* single gas-phase pair of neutral P and V atoms, lowest electronic state found, relative to the separate atoms: scalar-relativistic r2SCAN (remark: not checked against measurements; r2SCAN's free V atom has a configuration that isn't the lowest in CCSD(T)) potential energy of interaction with the atoms 0.8 Å apart 178.2 eV, potential energy of interaction with the atoms 0.9 Å apart 108.0 eV, potential energy of interaction with the atoms 1 Å apart 65.48 eV, potential energy of interaction with the atoms 1.1 Å apart 40.61 eV, potential energy of interaction with the atoms 1.2 Å apart 25.15 eV, potential energy of interaction with the atoms 1.3 Å apart 15.45 eV
* gas-phase dissociation AlF3(NCMe) → AlF2(NCMe) + F, NCMe: acetonitrile: PBE0-D3(BJ)//ωB97X-D3(BJ) (remark: not checked against measurements) bond dissociation energy (BDE) at 0 K 6.87 eV
* clean Co(0001), reaction Ru(EtCp)2 → Ru(EtCp)* + EtCp* (Ru(EtCp)2 = bis(ethylcyclopentadienyl)ruthenium) at a full inhibitor layer of 3-hexyne (bound by hexyne → C6H9* + ½ H2; 3.4 per nm²), less one molecule per cell,, 1.47 nm² cell: r2SCAN+rVV10 (remark: not checked against measurements; from a constrained structure, not a true saddle) apparent barrier (transition state vs. separated reactants) 2.09 eV, activation energy E<sub>a</sub> referenced to the adsorbed state 2.91 eV, ΔE<sub>TS</sub>, inhibited minus uninhibited surface, each at its best site 2.70 eV
* peroxide defect formed by hole self-trapping (charge state +2) in amorphous In-Ga-Zn-O (In:Ga:Zn = 2:3:1), on atoms within a few Å of an O site at the top of the valence band, originally bonded to Zn at 1.90 Å, Zn at 1.92 Å, In at 2.07 Å: hybrid DFT (HSE06) (remark: a learned potential made the glass; not checked against measurements, and a related check on crystals missed; one site in one model) E<sub>c</sub> − ε(2+/0) 1.63 eV, ε(2+/0) − E<sub>v</sub> 0.87 eV
* 2% biaxially tensile-strained free-standing ML 2H-WSe<sub>2</sub> containing one Nb_W defect: rev-vdW-DF2 thermodynamically stable charge state with the Fermi level at mid-gap -1 e
* amorphous Al2O3 with 7.2 OH per nm², reaction WCl5 → WCl4* + Cl*, 1.11 nm² cell: optB88-vdW//r2SCAN+rVV10 (remark: r2SCAN+rVV10 missed its lab check on barriers; a higher saddle may lie on the way; an unconfirmed saddle; includes a surface proton's move; one patch of a glass that a learned potential made; other bonds change too; the adsorbed molecule has a nearly broken bond; the slab has a lower form) activation energy E<sub>a</sub> referenced to the adsorbed state 0.49 eV
* the intermediate in the aqueous cleavage of the Ga-N bond of Ga(OH)2(H2O)-NHGa(OH)2(H2O) (a cluster model of GaN) by NH2OH (by its O), 3 further explicit waters, etchant at 1 mol/L, a path on which the metal first binds the new group; at this point: with the bond whole and a new group other than water on the metal: B3LYP-D4/C-PCM length of the Ga–N bond to the leaving group 1.984 angstrom
* substrate-free Hf<sub>0.5</sub>Zr<sub>0.5</sub>O<sub>2</sub> film with a thickness of 4 cation layers, cut parallel to the (001) plane of the polar Pca21 crystal, polar axis c, Hf and Zr in alternate planes, 1×2 cell, with 1 × (O²⁻ added on the positive face and O²⁻ taken off on the negative face) per 53 Å² cell: LDA on r2SCAN+rVV10 geometries (remark: not checked against measurements) E(parent bulk) − E(monoclinic P21/c bulk) 43.9 meV per cation
* clean Ru(0001), reaction MoO2Cl2 → MoO2Cl* + Cl* at a full inhibitor layer of butylphosphonic acid (bound by BuPO3H2 → PC4H10O3* + ½ H2; 5.7 per nm²), less one molecule per cell,, 1.57 nm² cell, gas at 10 Pa: transition-state theory on r2SCAN+rVV10 (remark: not checked against measurements; from a constrained structure, not a true saddle; the reference layer relaxed to a lower form; with estimated vibrations) k<sub>B</sub> T² d ln k/dT for the reaction from the adsorbed state at 400 °C 0.36 eV, lg(A/s⁻¹) for the forward reaction of the adsorbed reactant, T = 400 °C 13.2, log10 of the first-order rate constant for reaction of the adsorbed species, in s⁻¹, at 400 °C 10.6, log10(k<sub>rev</sub>/s⁻¹) at 400 °C 13.1, log10 of the forward rate per site in s⁻¹ at 400 °C, ignoring the reverse reaction 4.2
* Al (Fm-3m), free-standing 1.13 nm thick (110) film, 8 atomic layers: PBEsol on rescaled r2SCAN geometries (remark: this method missed its lab check on elements' work functions) work function 4.17 eV
* Al-doped ferroelectric orthorhombic HfO<sub>2</sub> (Pca2_1) with 12.5% of the cations substituted, the dopants clustered on neighboring sites and charge-compensating vacancies on 3.12% of the O sites, stress-free, Hf28Al4O62 cell, single domain, axis 1 the long one and 3 along the polarization as counted from fluorite: DFT (LDA) (remark: not checked against measurements) e<sub>33</sub> -1.61 C m⁻², e<sub>31</sub> -1.30 C m⁻², e<sub>32</sub> -1.16 C m⁻², e<sub>15</sub> -0.20 C m⁻², e<sub>24</sub> 0.46 C m⁻²
* gas-phase reaction Ni(MeCp)2 + NH3 → Ni(MeCp)(NH2) + MeCpH: transition-state theory on ωB97M-V//PBE0-D3(BJ) (remark: not checked against measurements; the barrier from the reactants' complex may be much higher) log10 of the effective first-order rate constant in s⁻¹ for 100 Pa of coreactant at 200 °C -12.5, log10 of the effective first-order rate constant in s⁻¹ for 100 Pa of coreactant at 300 °C -10.0, log10 of the effective first-order rate constant in s⁻¹ for 100 Pa of coreactant at 400 °C -8.1
* O-doped Σ11(332)[1-10] symmetric tilt grain boundary in bcc Mo, 1.07 solute atoms per nm²: RPBE (remark: the same calculation in r2SCAN missed its lab check) energy change on moving the solute from its most stable bulk Mo site to the most stable segregation site (negative if bound) -2.38 eV
* amorphous In-Ga-Zn oxide (In:Ga:Zn = 3:1:2), O atom (of a hydroxyl; neighbours In at 2.20 Å (which has 6 O), In at 2.23 Å (6 O), In at 2.27 Å (5 O); H at 0.999 Å; 1.0 Å from the defect) at interstitial H (charge +1; as a hydroxyl; nearest metals In at 2.6 Å, In at 2.6 Å, In at 2.7 Å, Ga at 2.8 Å and Ga at 2.9 Å): LAK with a full core hole on r2SCAN geometries (remark: such values missed their lab check; a learned potential made the glass) O K-edge absorption onset shift relative to the same atom without the defect 2.61 eV, defect-induced shift of the same atom's O K-edge absorption centroid 1.12 eV
* InGaZnO<sub>4</sub> (amorphous, low density, 5.24 g/cm³), Ga atom (with a share of the trapped electrons; neighbours O at 1.87, 1.91 and 1.98 Å; nearest metal In at 2.70 Å; 1.52 Å from the defect) at an O vacancy (charge 0; the missing O was bonded to 1 In, 1 Ga and 1 Zn; nearest metals Ga at 1.5 Å, In at 1.9 Å, Zn at 3.0 Å, Zn at 3.4 Å and Zn at 3.7 Å): DFT (r2SCAN) (remark: such values missed their lab check; a learned potential made the glass) ⁷¹Ga quadrupolar coupling constant C_Q -26.5 MHz, η<sub>Q</sub> 0.55
* TiO<sub>2</sub> in the rutile structure, (100) film clamped to the lattice of WO2, space group C2: DFT-PBEsol (remark: not checked against measurements) lowest non-acoustic phonon frequency at the gamma point (24-atom cell, LO-TO splitting omitted) 52 1/cm, maximum zone-center optical frequency ω<sub>max</sub> for the 24-atom cell excluding LO-TO splitting 795 1/cm
* HF-induced Si–H bond breaking in the SiGe model cluster Si(GeH<sub>3</sub>)F<sub>2</sub>–H in water, 3 further explicit waters, etchant at 1 mol/L, associative path: ωB97M-V/C-PCM//B3LYP-D4 (remark: this method missed its lab check; the change with temperature is unreliable) log10 of the Eyring rate constant per bond (s⁻¹) at 80 °C and 1 M etchant 2.6
* monoclinic HfO<sub>2</sub>(-111) fluorinated to 18.3 F atoms/nm², surface O atom (bonded to 2 Hf; 3.6 Å below the adsorbate-free surface's top heavy atom) beside intact adsorbed SiMe2(NMe2)2, coverage 0.76 per nm²: r2SCAN+rVV10 (remark: the surface is metastable, as it has a lower form; a bond of the surface opens) min. O-Hf bond distance 1.89 angstrom, largest bonded O–Hf distance 1.97 angstrom
* amorphous In2O3, In atom (bonded to 5 O at 2.03 to 2.40 Å), defect-free, quenched sample 4: DFT (r2SCAN) (remark: such values missed their lab check, which had only other elements; a learned potential made the glass; the sign means little, as η is near 1) indium-115 quadrupolar coupling C_Q -309 MHz, η<sub>Q</sub> 0.92
* low quartz (SiO<sub>2</sub>), Y<sub>Si</sub>, charge 0, spin 1/2, about C1 symmetry, nucleus: O with 2 Si at 1.60 to 1.61 Å, 2.6 Å from the atom with the most spin: r2SCAN on HSE06 geometries (remark: in a test radical the isotropic part was over 25% off the all-electron value) ¹⁷O A<sub>iso</sub> -4.79 MHz, A<sub>dip</sub>(¹⁷O) (A∥ = A<sub>iso</sub> + 2A_dip) -10.8 MHz
* amorphous TiO<sub>2</sub> film surface with an areal OH density of 4.1/nm², dichlorobis(cyclopentadienyl)hafnium adsorbed, 1.46 nm² cell: HSE06-D3(BJ)//r2SCAN+rVV10 (remark: not checked against measurements; one patch of a glass that a learned potential made) molecular adsorption energy (negative if bound) -1.66 eV
* WN (Pm-3m): DFT (r2SCAN) a-axis length 4.107 angstrom
* Cl-covered Si(001)-2×1, strained by −3.0% in its plane, reaction Sn (second layer) + Si (top layer) → Sn (top layer) + Si (second layer) (direct exchange between the top two layers; the two bonded atoms swap places directly, with no adatom or vacancy to help), 2.22 nm² cell: HSE06-D3(BJ)//r2SCAN+rVV10 (remark: not checked against measurements) Δ<sub>r</sub>E -0.07 eV
* gas-phase reaction MoO2(Me-amd)2 + H2 → MoO2H(Me-amd) + HMe-amd, Me-amd: N,N'-dimethylacetamidinato: transition-state theory on PBE0-D3(BJ) (remark: not checked against measurements) log10 of the effective first-order rate constant in s⁻¹ for 100 Pa of coreactant at 200 °C -8.0, log10 of the effective first-order rate constant in s⁻¹ for 100 Pa of coreactant at 300 °C -6.0, log10 of the effective first-order rate constant in s⁻¹ for 100 Pa of coreactant at 400 °C -4.6
* SiO2 on Si(110), O atom (bonded to 2 Si at 1.61 Å with an angle of 142°; 4.1 Å from the defect's centre; 3.6 Å into the amorphous SiO2 from the interface) at a Si dangling bond (backed by three O) (charge 0; spin moment 1 μB; 4.3 Å into the amorphous SiO2 from the interface) in a stack: r2SCAN ΔSCF on HSE06 geometries (remark: atoms' shifts narrowly missed their lab check; one small model of the interface; the mean of any spin-split line) O 1s XPS peak shift toward higher binding energy from the average position inside the amorphous SiO<sub>2</sub> before the defect is introduced -0.14 eV
* bare TiN(100) compared with a-Si<sub>3</sub>N<sub>4</sub> terminated by 4.3 NH<sub>2</sub> and 4.3 NH groups per nm², initial uptake of (1-ethyl-1,4-cyclohexadiene)(ethylbenzene)ruthenium after the inhibitor pyridine (100 Pa; a full layer wherever it stays), precursor at 10 Pa: transition-state theory on r2SCAN+rVV10 (no better than guessing on published processes) (remark: this method missed its lab check on sticking probabilities; first steps on ideal surfaces, not a film's selectivity; one patch of a glass that a learned potential made; the slab has a lower form; this approach missed its lab check on selectivity; uptake on Si3N4 is rough; uptake on TiN(100) may be too low) base-10 logarithm of the TiN(100)-to-Si<sub>3</sub>N<sub>4</sub> uptake rate ratio at 250 °C -44.4, base-10 logarithm of the TiN(100)-to-Si<sub>3</sub>N<sub>4</sub> uptake rate ratio at 350 °C -37.7
* the aqueous cleavage of the Si-Si bond of Si(OH)3-SiH3 (a cluster model of silicon) by F⁻, 3 further explicit waters, etchant at 1 mol/L, associative path: B3LYP-D4/C-PCM (remark: this method missed its lab check) Gibbs free energy increase at 25 °C between the two points that define the ωB97M-V barrier 75.1 kJ/mol
* gas-phase reaction AlH2(dmap) → AlH2(CH3N(CH2)CH3) + CH3CHO, dmap: 1-dimethylamino-2-propoxide: PBE0-D3(BJ) absolute value of the TS imaginary frequency 140 1/cm, breaking C–C bond length in the transition state 2.563 angstrom, Al-O separation at the saddle point for the dissociating bond 2.043 angstrom, transition-state Al–C distance for the bond being formed 2.039 angstrom
* reaction in water from reactants H<sub>3</sub>PO<sub>4</sub> and B(OH)<sub>2</sub>(NHSiH<sub>3</sub>) to products SiH<sub>3</sub>(NH<sub>2</sub>) and P(O)(OH)<sub>2</sub>(OB(OH)<sub>2</sub>), undissociated molecules at 1 mol/L in pure water, no explicit solvent: ωB97M-V/C-PCM//B3LYP-D4 (remark: checked against only a few measurements) Δ<sub>r</sub>G(25 °C) -12.3 kJ/mol
* hydroxylated m-ZrO<sub>2</sub>(-111) with 4.5 bridging OH/nm², reaction O-H* + MoCl5 → O-MoCl4* + HCl at a full inhibitor layer of (dimethylamino)trimethylsilane (bound by SiMe3(NMe2) + H* → SiC3H9* + C2H7N; 3.0 per nm²), 1.33 nm² cell: rev-vdW-DF2//r2SCAN+rVV10 (remark: not checked against measurements; a surface atom is drawn up, over an unknown barrier; other bonds change too) energy of the separated products relative to the separated reactants -0.17 eV
* NiSi (#62), MnP-type structure, axes b < a < c, in tension along [010], other stresses relaxed: DFT (r2SCAN) bond length d of the most stretched Si–Si pair at a tensile strain of 0% 2.646 angstrom, bond length d of the most stretched Si–Si pair at a tensile strain of 1% 2.655 angstrom, bond length d of the most stretched Si–Si pair at a tensile strain of 2.5% 2.671 angstrom, bond length d of the most stretched Si–Si pair at a tensile strain of 5% 2.700 angstrom, bond length d of the most stretched Si–Si pair at a tensile strain of 7.5% 2.732 angstrom, bond length d of the most stretched Si–Si pair at a tensile strain of 8.8% 2.747 angstrom
* the gas-phase reaction TeH(iBu) → TeH + iBu: ωB97M(2)//PBE0-D3(BJ) (remark: spin-orbit coupling is treated only roughly) bond strength as the dissociation enthalpy at T = 298 K 223.4 kJ/mol